{"compound": "SnSi5C6", "space_group": "P3m1, No. 156", "method": "SevenNet-0 (machine-learned potential)", "Hill-averaged shear modulus GH [GPa]": 102.9, "aggregate Young's modulus Y (VRH) [GPa]": 260.5, "single-crystal elastic constant C11 [GPa]": 318.1, "single-crystal elastic constant C12 [GPa]": 116.9, "single-crystal elastic constant C13 [GPa]": 105.8, "single-crystal elastic constant C33 [GPa]": 381.0}
{"compound": "YSc6GaN8", "space_group": "Pm, No. 6", "method": "SevenNet-l3i5 (machine-learned potential)", "Hill-averaged shear modulus GH [GPa]": 115.0, "aggregate Young's modulus Y (VRH) [GPa]": 286.2}
{"compound": "SrPbSn2O6", "space_group": "P4/mmm, No. 123", "method": "PBEsol", "Hill-averaged shear modulus GH [GPa]": 89.92, "aggregate Young's modulus Y (VRH) [GPa]": 227.1, "single-crystal elastic constant C11 [GPa]": 299.0, "single-crystal elastic constant C12 [GPa]": 90.19, "single-crystal elastic constant C13 [GPa]": 89.77}
{"compound": "marcasite-type RuP2", "space_group": "Pnnm", "method": "PBE", "Hill-averaged shear modulus GH [GPa]": 138.9, "aggregate Young's modulus Y (VRH) [GPa]": 334.8, "Poisson's ratio νH in the Hill approximation": 0.205, "vL (polycrystal) [km s⁻¹]": 7.811, "polycrystalline shear wave velocity [km s⁻¹]": 4.760}
{"compound": "TaNbCN", "space_group": "Cm, No. 8", "method": "MACE-MPA-0 (machine-learned potential)", "Hill-averaged shear modulus GH [GPa]": 152.5, "aggregate Young's modulus Y (VRH) [GPa]": 395.3, "Poisson's ratio νH in the Hill approximation": 0.296, "vL (polycrystal) [km s⁻¹]": 6.827, "polycrystalline shear wave velocity [km s⁻¹]": 3.673, "Debye temperature ΘD from the average sound velocity [K]": 548.7}
{"compound": "zinc-blende HgS", "method": "SevenNet-0 (machine-learned potential)", "Hill-averaged shear modulus GH [GPa]": 8.35, "aggregate Young's modulus Y (VRH) [GPa]": 23.59, "single-crystal elastic constant C11 [GPa]": 50.88, "single-crystal elastic constant C12 [GPa]": 42.07, "single-crystal elastic constant C44 [GPa]": 12.79, "Poisson's ratio νH in the Hill approximation": 0.413, "expt.": "C11 = 81.3 GPa (β, 300 K), C12 = 62.2 GPa (β, 300 K), C44 = 26.4 GPa (β, 300 K)"}
{"compound": "AlN", "space_group": "Fm-3m, No. 225", "method": "PET-OMat-S (machine-learned potential)", "Hill-averaged shear modulus GH [GPa]": 187.5, "aggregate Young's modulus Y (VRH) [GPa]": 441.3, "energy difference ΔE with respect to the wurtzite phase [meV per atom]": 178.0, "Poisson's ratio νH in the Hill approximation": 0.177, "vL (polycrystal) [km s⁻¹]": 10.87, "polycrystalline shear wave velocity [km s⁻¹]": 6.811, "expt.": "AlN (P63mc): shear modulus = 130.8 GPa, Poisson's ratio = 0.238 (ceramic, hot pressed, 2 um grains, 1% voids), longitudinal speed of sound = 11 km/s; AlN (hexagonal, P63mc): Young's modulus = 350 GPa (ceramic, approximate); AlN (wurtzite, P63mc): transverse speed of sound = 6333 m/s"}
{"compound": "wurtzite CdS", "space_group": "P63mc, No. 186", "method": "PBEsol+D3(BJ)", "Hill-averaged shear modulus GH [GPa]": 14.99, "aggregate Young's modulus Y (VRH) [GPa]": 42.07, "single-crystal elastic constant C11 [GPa]": 91.88, "single-crystal elastic constant C12 [GPa]": 65.23, "single-crystal elastic constant C13 [GPa]": 57.35, "expt.": "shear modulus = 15 GPa, Young's modulus = 42 GPa, C11 = 84.3 GPa (wurtzite), C12 = 58.1 GPa (hexagonal, single crystal, constant electric field), C13 = 47.5 GPa (hexagonal, single crystal, 298 K)"}